First-principles data

## Ga3PAs2 in P3m1, -2% uniaxial strain along [1-100]
HSE06@PBE results
theoretical VBM–CBM gap: 1.42 eV